{"formula": "Cu5Ti2I13", "sg": "P1", "xc": "r2SCAN+rVV10", "calculated density [g/cm3]": 5.48, "cohesion energy [eV atom⁻¹]": 2.95}